Simulation summary

Calculations on C<sub>5</sub>H<sub>10</sub>CdN<sub>4</sub>O<sub>4</sub>S<sub>2</sub> [No. 19] (6 GPa) with PBEsol+D3(BJ) yield an effective mass of electrons of 3.42 m_e.